First-principles data

When C$_{7}$H$_{7}$NO$_{6}$Sr (P$\bar{1}$) is calculated with r²SCAN+rVV10, the elastic stiffness constant C$_{24}$ is 9.5 GPa, the elastic stiffness constant C$_{25}$ is 7.5 GPa, the elastic stiffness constant C$_{26}$ is 3.4 GPa, the elastic stiffness constant C$_{34}$ is 14.3 GPa, the elastic stiffness constant C$_{35}$ is 11.4 GPa and the elastic stiffness constant C$_{36}$ is 6.5 GPa.
We ran r²SCAN on Mg$_{2}$Pd$_{2}$Zn$_{3}$ (C2/m) (remark: metallic, and in good metals electrons carry most of the heat) and found that its K/G is 2.88, its longitudinal sound velocity is 4.54 km s⁻¹, its sound velocity v$_{T}$ (shear mode) is 2.21 km s⁻¹, its v$_{m}$ is 2.48 km s⁻¹, its Debye temperature is 299 K and its minimum lattice thermal conductivity κ$_{min}$ is 0.81 W m-1 K-1.